First-principles data

## Al6PAs3Sb2 (P1), Te substituting for As (site 3 of 3), 1 in 9
PBEsol results
remark: doubtful: it includes the strain energy of another functional's geometry
energy of substitution: 0.90 eV